{"formula": "a-In–Ga–Zn–O with cation ratio In:Ga:Zn = 3:1:2", "case": "O atom (bonded to 3 In and 1 Ga; 2.80 Å from the defect) at an O vacancy holding one H (charge +1; as H on metal; the missing O was bonded to 2 In, 1 Ga and 1 Zn; nearest metals In at 2.0 Å, In at 2.2 Å, Ga at 2.3 Å, Zn at 2.9 Å and Ga at 3.3 Å)", "xc": "r2SCAN meta-GGA", "remark": "such values missed their lab check; a learned potential made the glass", "quadrupole coupling C_Q of ¹⁷O [MHz]": -2.69, "field-gradient asymmetry η": 0.19}